HSE06 run on gallium(III) nitride (GaN), F on the N site complexed with Mn on the Ga site, charge -1, spin 5/2, about C1 symmetry, nucleus: Ga with 4 N at 1.91 to 1.96 Å, 3.19 Å from the atom with the most spin (remark: the isotropic part lacks core polarization) finished: A_iso(⁶⁹Ga) = 9.53 MHz, Ga-69 dipolar hyperfine constant A_dip (A∥ = A_iso + 2A_dip) = 0.68 MHz